DFT results

Calculations on the aluminum-oxygen pair (Al_Si–O_i) in beta-silicon nitride (charge +1, spin 1, about C1 symmetry, nucleus: N with 2 Si at 1.73 to 1.75 Å and 1 Al at 1.83 Å, 3.0 Å from the atom with the most spin) with r2SCAN on HSE06 geometries (remark: in a test radical the isotropic part was over 25% off the all-electron value) yield a ¹⁴N isotropic hyperfine coupling constant of 13.1 MHz and a ¹⁴N anisotropic hyperfine constant b (A∥ = a + 2b) of 10.4 MHz.